Q: What does r²SCAN+rVV10 give for La₈CSe₄S₃ (R3̄m, rhombohedral)?
A: The shear modulus is 44.1 GPa, the elastic modulus is 112 GPa, the Poisson's ratio (μ) is 0.27, the crystal density is 6.07 g/cc, the bulk modulus under hydrostatic loading is 80.5 GPa and the AU is 1.5.

Q: What does r²SCAN give for SnMgLa (I4/mmm, tetragonal)?
A: The shear modulus is 35.0 GPa, the elastic modulus is 86.1 GPa, the Poisson's ratio (μ) is 0.23, the crystal density is 5.38 g/cc, the bulk modulus under hydrostatic loading is 52.9 GPa and the AU is 0.56.

Q: What does r²SCAN give for Zn₂Pt₂RhMgY₃ (Amm2, orthorhombic)?
A: The shear modulus is 34.8 GPa, the elastic modulus is 93.7 GPa, the Poisson's ratio (μ) is 0.35, the crystal density is 8.51 g/cc, the bulk modulus under hydrostatic loading is 101 GPa and the AU is 0.46.

Task: estimate the r²SCAN+rVV10 result for Y₂GeSb (Cmcm, orthorhombic).
Answer: shear modulus 40.5 GPa, elastic modulus 102 GPa, Poisson's ratio (μ) 0.26, crystal density 5.91 g/cc, bulk modulus under hydrostatic loading 70.1 GPa and AU 2.0